DFT results

GGA-PBE predicts that ordered PdNiSn₀.₅Si₁.₅ (Pm) has a mean distance from the Sn site to its 8 nearest neighbours of 2.730 Å.
PBE+D3(BJ) predicts that SnSeTe (Pm) has a mean distance from the Sn site to its 8 nearest neighbours of 3.141 Å.